Task: estimate the rev-vdW-DF2 result for the fragmentation of the adsorbed aluminum amidinate Al(Me-amd)(C2H5)2 into adsorbed Al(Me-amd)(C2H5) and adsorbed C2H5 on IrAl(110) terminated by a plane of aluminum and iridium atoms (Me-amd: N,N'-dimethylacetamidinate).
Answer: transition-state Al–C bond length for the bond being broken 2.67 Å, ν_imag of the transition state (magnitude, slab frozen) 47 cm⁻¹, Bader charge on the adsorbate in the transition state (net) 0.29 e and ZPE correction to the forward barrier -0.02 eV